First-principles data

A nanosheet of monoclinic Pt4S3Se5 (space group Pm) (2 layers) was studied in r2SCAN-L (remark: doubtful), where its electron affinity equals 4.49 eV.